DFT results

Formula & Space group & Case & Method & Result & experiment \\
\hline
Sc4GeAlC2 & P-6m2 & - & SevenNet-l3i5 (machine-learned potential) & shear modulus (VRH average) 57.38 GPa; Hill-averaged Young's modulus 144.0 GPa; elastic constant C11 173.4 GPa; elastic constant C12 60.91 GPa; elastic constant C13 63.73 GPa; elastic constant C33 156.3 GPa & - \\
tetragonal tantalum tetratelluride & P4/mcc, no. 124 & - & DFT-PBE & shear modulus (VRH average) 20.12 GPa; Hill-averaged Young's modulus 50.15 GPa; elastic constant C11 71.20 GPa; elastic constant C12 16.34 GPa; elastic constant C13 8.81 GPa; elastic constant C33 86.25 GPa & - \\
rock-salt ZnO & Fm-3m & - & LAK & shear modulus (VRH average) 75.33 GPa; Hill-averaged Young's modulus 199.6 GPa; elastic constant C11 267.6 GPa; elastic constant C12 151.0 GPa; elastic constant C44 89.43 GPa & ZnO (P63mc): Young's modulus = 123.5 GPa (ceramic, pore-free); ZnO (wurtzite, P63mc): shear modulus = 43 GPa (single crystal, average computed from measured stiffnesses) \\
Al3PAs2 & P3m1 & on the lattice of Ga3PAs2 & PET-OMAD-S (machine-learned potential) & shear modulus (VRH average) 37.53 GPa; Hill-averaged Young's modulus 96.69 GPa; elastic constant C11 134.6 GPa; elastic constant C12 51.77 GPa; elastic constant C13 42.45 GPa; elastic constant C33 142.3 GPa & - \\
In2Sc3Al3N8 & Cm & - & SevenNet-0 (machine-learned potential) & shear modulus (VRH average) 61.61 GPa; Hill-averaged Young's modulus 163.2 GPa; Poisson's ratio (Hill) 0.325; polycrystalline longitudinal sound velocity 7.405 km s⁻¹; transverse elastic wave velocity in the polycrystal 3.773 km s⁻¹; Debye characteristic temperature from elastic data 530.3 K & - \\
L12 Ni3Pd & - & - & EAM (force field) & shear modulus (VRH average) 62.61 GPa; Hill-averaged Young's modulus 165.8 GPa; elastic constant C11 204.1 GPa; elastic constant C12 133.6 GPa; elastic constant C44 91.96 GPa; Poisson's ratio (Hill) 0.324 & - \\
monoclinic HfGe2SiO8 & C2/m, no. 12 & - & SevenNet-0+D3(BJ) (machine-learned potential) & shear modulus (VRH average) 121.6 GPa; Hill-averaged Young's modulus 308.0 GPa & - \\
trigonal cesium scandium molybdate & P-3m1, no. 164 & - & DFT-r2SCAN & shear modulus (VRH average) 19.28 GPa; Hill-averaged Young's modulus 47.59 GPa; elastic constant C11 86.07 GPa; elastic constant C12 37.82 GPa; elastic constant C13 12.86 GPa & - \\
monoclinic lithium zinc gallium antimonide Li2Zn2GaSb & Pm, no. 6 & - & SevenNet-l3i5 (machine-learned potential) & shear modulus (VRH average) 12.33 GPa; Hill-averaged Young's modulus 33.41 GPa & - \\
GaAl6Sb7 & R3m & - & MACE-MPA-0+D3(BJ) (machine-learned potential) & shear modulus (VRH average) 25.61 GPa; Hill-averaged Young's modulus 67.37 GPa; elastic constant C11 100.9 GPa; elastic constant C12 43.87 GPa; elastic constant C13 37.51 GPa; elastic constant C33 107.1 GPa & - \\
tetragonal Ba3ZnP2Se & P4/mmm, no. 123 & - & MACE-MPA-0 (machine-learned potential) & shear modulus (VRH average) 18.58 GPa; Hill-averaged Young's modulus 48.07 GPa; elastic constant C11 64.90 GPa; elastic constant C12 33.68 GPa; elastic constant C13 17.31 GPa; elastic constant C33 82.26 GPa & - \\
fcc copper & - & - & SevenNet-0 (machine-learned potential) & shear modulus (VRH average) 37.85 GPa; Hill-averaged Young's modulus 104.4 GPa; elastic constant C11 175.8 GPa; elastic constant C12 126.6 GPa; elastic constant C44 50.50 GPa & shear modulus = 44 GPa (approximate value), Young's modulus = 120 GPa (fcc), C11 = 168 GPa (single crystal, 300 K), C12 = 122 GPa (cubic, single crystal, 298 K, adiabatic), C44 = 75.3 GPa (cubic, single crystal, 298 K, adiabatic) \\